| Compound | Symmetry | Theory | Result |
|---|---|---|---|
| RbSn2Br5 | I4/mcm | r²SCAN+rVV10 | nearest neighbours (Sn–Br) 2.76 Å; nearest neighbours (Rb–Br) 3.55 Å |
| La2InSbO7 | Imma | r2SCAN | nearest neighbours (Sb–O) 1.98 Å; nearest neighbours (In–O) 2.15 Å; nearest neighbours (La–O) 2.30 Å |
| CaInMo2O8 | I-4 | r²SCAN+U | nearest neighbours (Mo–O) 1.78 Å; nearest neighbours (In–O) 2.21 Å; nearest neighbours (Ca–O) 2.35 Å |
| LaB5O9 | P21/c | r2SCAN | nearest neighbours (B–O) 1.36 Å; nearest neighbours (La–O) 2.43 Å |
| K3CaHP2O8 | C2/m | r2SCAN | nearest neighbours (H–O) 1.21 Å; nearest neighbours (P–O) 1.53 Å; nearest neighbours (Ca–O) 2.31 Å; nearest neighbours (K–O) 2.67 Å |
| ZnIn3AsTe4 | P1 | r²SCAN+rVV10 | nearest neighbours (Zn–As) 2.46 Å; nearest neighbours (In–As) 2.62 Å; nearest neighbours (Zn–Te) 2.65 Å; nearest neighbours (In–Te) 2.80 Å |
| Ca2NiCoN2 | Pmmm | r2SCAN | nearest neighbours (Ni–N) 1.77 Å; nearest neighbours (Co–N) 1.78 Å; nearest neighbours (Ca–N) 2.49 Å |
| rhombohedral LaNiO3 | - | r²SCAN+U | nearest neighbours (Ni–O) 1.95 Å; nearest neighbours (La–O) 2.45 Å |
| MnNiP | P-62m | r2SCAN | nearest neighbours (Ni–P) 2.24 Å; nearest neighbours (Mn–P) 2.37 Å |
| uranium(IV) phosphite | P-3m1 | r²SCAN+rVV10 | nearest neighbours (H–P) 1.40 Å; nearest neighbours (P–O) 1.53 Å; nearest neighbours (U–O) 2.24 Å |
| sphene (calcium titanosilicate) | C2/c | r2SCAN | nearest neighbours (Si–O) 1.63 Å; nearest neighbours (Ti–O) 1.86 Å; nearest neighbours (Ca–O) 2.26 Å |
| IrGe | Pnma | r2SCAN | nearest neighbours (Ir–Ge) 2.48 Å |
| NaGdCl4 | P-1 | r²SCAN+rVV10 | nearest neighbours (Gd–Cl) 2.60 Å; nearest neighbours (Na–Cl) 2.73 Å |
| FeVSe2 | P-4m2 | r²SCAN+rVV10 | nearest neighbours (Fe–Se) 2.46 Å; nearest neighbours (V–Se) 2.46 Å |
| CdZn4Se5 | R3m | r2SCAN | nearest neighbours (Zn–Se) 2.44 Å; nearest neighbours (Cd–Se) 2.59 Å |
| alpha-dinickel diphosphate | - | r²SCAN+U | nearest neighbours (P–O) 1.50 Å; nearest neighbours (Ni–O) 1.97 Å |
| tetrapotassium diphosphate | P6_3/mmc | r2SCAN | nearest neighbours (P–O) 1.52 Å; nearest neighbours (K–O) 2.59 Å |
| CoGeTeO6 | P-31c | r²SCAN+U | nearest neighbours (Ge–O) 1.90 Å; nearest neighbours (Te–O) 1.93 Å; nearest neighbours (Co–O) 2.16 Å |
| Ag3NiF7 | C2/m | r²SCAN+U | nearest neighbours (Ni–F) 1.97 Å; nearest neighbours (Ag–F) 2.06 Å |
| LiTiSi2O6 clinopyroxene | C2/c | r²SCAN+U | nearest neighbours (Si–O) 1.60 Å; nearest neighbours (Ti–O) 1.97 Å; nearest neighbours (Li–O) 2.02 Å |
| ZnCrTeO6 | P-31c | r2SCAN | nearest neighbours (Cr–O) 1.91 Å; nearest neighbours (Te–O) 1.93 Å; nearest neighbours (Zn–O) 2.15 Å |
| Ba2CaTeO6 | Fm-3m | r2SCAN | nearest neighbours (Te–O) 1.93 Å; nearest neighbours (Ca–O) 2.27 Å; nearest neighbours (Ba–O) 2.98 Å |
| CuAl5S8 | F-43m | r2SCAN | nearest neighbours (Cu–S) 2.27 Å; nearest neighbours (Al–S) 2.30 Å |
| LaAg2BiO2Se2 | P4mm | r2SCAN | nearest neighbours (Bi–O) 2.34 Å; nearest neighbours (La–O) 2.40 Å; nearest neighbours (Ag–Se) 2.74 Å |
| Zr4CO | Pnc2 | r2SCAN | nearest neighbours (Zr–C) 2.29 Å; nearest neighbours (Zr–O) 2.29 Å |
| Janus SnSeS | - | r²SCAN+rVV10 | nearest neighbours (Sn–S) 2.60 Å; nearest neighbours (Sn–Se) 2.68 Å |
| LaPdSbO6 | P312 | r2SCAN | nearest neighbours (Sb–O) 1.99 Å; nearest neighbours (Pd–O) 2.00 Å; nearest neighbours (La–O) 2.44 Å |
| NiScON | P4/mmm | r2SCAN | nearest neighbours (Ni–N) 2.12 Å; nearest neighbours (Sc–O) 2.12 Å |
| CuInSiS4 | I-4 | r2SCAN | nearest neighbours (Si–S) 2.13 Å; nearest neighbours (Cu–S) 2.30 Å; nearest neighbours (In–S) 2.49 Å |
| Ca2Bi2O5 | P2_1/c | r2SCAN | nearest neighbours (Bi–O) 2.08 Å; nearest neighbours (Ca–O) 2.27 Å |
| CaMgNiH4 | P2_13 | r2SCAN | nearest neighbours (Ni–H) 1.56 Å; nearest neighbours (Mg–H) 2.10 Å; nearest neighbours (Ca–H) 2.45 Å |
| double perovskite dicesium sodium yttrium hexachloride | - | r²SCAN+rVV10 | nearest neighbours (Y–Cl) 2.62 Å; nearest neighbours (Na–Cl) 2.70 Å; nearest neighbours (Cs–Cl) 3.76 Å |